Computed values

formula & space group & theory & result \\
\hline
Mg$_{3}$Fe$_{4}$Mo$_{6}$O$_{24}$ & P$\bar{1}$ & r2SCAN+U & volume per atom 13.1 Å3/atom \\
Sc2Rh5Si & Pbam & DFT (r2SCAN) & plasma frequency ω$_{p}$ 3.31 eV; rms electron group velocity at E$_{F}$ 3.51 ×10⁵ m/s; ρ$_{0λ}$ product 16.8 ×10⁻¹⁶ Ω m²; smallest intraband plasma frequency 2.73 eV; highest plasma frequency ω$_{p}$ in any direction 3.62 eV; ρλ product along the best axis 13.7 ×10⁻¹⁶ Ω m² \\
AlNbO4 & F-43m & r2SCAN+SOC & valence-band spin splitting 0.00 meV; conduction-electron spin splitting 6 meV; k-linear conduction-band spin-splitting coefficient 0.09 eV Å \\
Fr2KSbBr6 & Fm-3m & r2SCAN+rVV10 shifted to the HSE06 gap & long-wavelength limit of the optical refractive index n$_{∞}$ 1.91; ε$_{inf}$ 3.65; refractive index at 589 nm 1.99; Abbe number (ν$_{d}$) 14; threshold energy for direct absorption of 1 per micrometer 3.60 eV; calculated blueshift of the absorption onset from the bandgap 0.00 eV \\
TiTa$_{6}$Nb & Amm2 & DFT (r2SCAN) & DOS at E$_{F}$ with SOC 1.40 per eV per atom; cohesive energy including spin-orbit coupling 6.98 eV atom⁻¹ \\
Au$_{3}$Ge$_{2}$Sb$_{2}$ & P$\bar{1}$ & DFT (r2SCAN) & E$_{form}$ 0.08 eV atom⁻¹ \\
Zr$_{4}$Ga$_{3}$ & P6/mmm & DFT (r2SCAN) & ρλ figure of merit along the worst transport axis 26.4 ×10⁻¹⁶ Ω m² \\
K2CaYbSb2 & P-4m2 & r2SCAN+rVV10 & convex hull distance ΔE$_{hull}$ 18 meV per atom; cohesive energy per atom 2.92 eV atom⁻¹; D$_{calc}$ 3.90 g/cm³; energy of formation including the spin-orbit interaction -0.928 eV atom⁻¹ \\
BaAg$_{2}$SnTe$_{3}$Se & P1 & r2SCAN+rVV10 & 44 component of the elastic stiffness tensor in Voigt notation 14.1 GPa; 55 component of the elastic stiffness tensor in Voigt notation 12.3 GPa; 66 component of the elastic stiffness tensor in Voigt notation 11.7 GPa; 14 component of the elastic stiffness tensor in Voigt notation 0.1 GPa; 15 component of the elastic stiffness tensor in Voigt notation 1.2 GPa; 16 component of the elastic stiffness tensor in Voigt notation -7.3 GPa \\
Y$_{6}$AuSb$_{2}$ & P$\bar{6}$2m & r2SCAN+rVV10 & volume per atom 27.7 Å3/atom \\
Tl$_{2}$PaNpO$_{6}$ & I4/mmm & r2SCAN shifted to the HSE06 gap & n$_{⊥c}$ (λ = 589 nm) 2.31; refractive index n$_{c}$ at 589 nm 2.27 \\
Tl$_{2}$BiInCl$_{6}$ & R3 & r2SCAN+rVV10 & density of states effective mass for electrons 2.7 m_e; conduction-band effective DOS at 300 K 1.1e+20 per cm³; spacing of the two lowest CBs 0.38 eV; effective mass (holes) 0.94 m_e; m*$_{DOS}$,h 0.89 m_e; VB effective density of states at 300 K 2.1e+19 per cm³ \\
Cu$_{2}$Zn$_{8}$Al & C2/m & DFT (r2SCAN) & Cu 3d projected DOS at the Fermi level (states/eV per Cu atom) 0.074; Zn 3d projected DOS at the Fermi level (states/eV per Zn atom) 0.009; Al 3p projected DOS at the Fermi level (states/eV per Al atom) 0.31 \\
BaYCo4P4 & P4/mmm & DFT (r2SCAN) & real part of the dielectric function at 633 nm 1.6; ε$_{2}$ at 633 nm 12 \\
Sc$_{4}$MgIr$_{5}$ & P4/mmm & DFT (r2SCAN) & ρλ figure of merit along the worst transport axis 17.5 ×10⁻¹⁶ Ω m² \\
La2AgAl4Si3 & P-4m2 & DFT (r2SCAN) & real part of the dielectric function at 633 nm -6.3; ε$_{2}$ at 633 nm 21 \\
YNi$_{2}$Al & P6$_{3}$/mmc & DFT (r2SCAN) & absorptive part of the interband relative permittivity at 0.5 eV 57; absorptive part of the interband relative permittivity at 0.75 eV 34; absorptive part of the interband relative permittivity at 1 eV 18; absorptive part of the interband relative permittivity at 1.25 eV 15; absorptive part of the interband relative permittivity at 1.5 eV 16; absorptive part of the interband relative permittivity at 2 eV 15 \\
Th2NbB6C3 & P6/mmm & DFT (r2SCAN) & volume per atom 11.0 Å3/atom \\
Ag$_{2}$GaAlO$_{4}$ & I$\bar{4}$ & DFT (r2SCAN) & mean Bader charge on silver atoms 0.61 e; mean Bader charge on gallium atoms 1.94 e; mean Bader charge on aluminum atoms 2.56 e; mean Bader charge on oxygen atoms -1.43 e \\
SrCeAsP & R3m & r2SCAN+rVV10 & mean Bader charge on strontium atoms 1.43 e; mean Bader charge on cerium atoms 1.70 e; mean Bader charge on arsenic atoms -1.52 e; mean Bader charge on phosphorus atoms -1.60 e \\
Y3Mg3Pd2Al & P-62m & DFT (r2SCAN) & average Bader volume per Y atom 17.9 Å^3; average Bader volume per Mg atom 8.4 Å^3; average Bader volume per Pd atom 38.7 Å^3; average Bader volume per Al atom 45.0 Å^3 \\
Na$_{4}$PbS$_{4}$ & P$\bar{4}$2$_{1}$c & DFT (r2SCAN) & E$_{form}$ -1.01 eV atom⁻¹ \\
KCa$_{7}$Si$_{3}$O$_{12}$F$_{3}$ & P31c & DFT (r2SCAN) & number of electrons in occupied 2p states per F atom 5.8; barycentre of the filled part of the F 2p band referenced to the valence band edge E$_{v}$ -3.35 eV \\
ZrSi$_{2}$O$_{6}$ & C2/c & DFT (r2SCAN) & 44 component of the elastic stiffness tensor in Voigt notation 42.8 GPa; 55 component of the elastic stiffness tensor in Voigt notation 50.5 GPa; 66 component of the elastic stiffness tensor in Voigt notation 86.8 GPa; 15 component of the elastic stiffness tensor in Voigt notation 2.8 GPa; 25 component of the elastic stiffness tensor in Voigt notation -3.6 GPa; 35 component of the elastic stiffness tensor in Voigt notation -16.1 GPa \\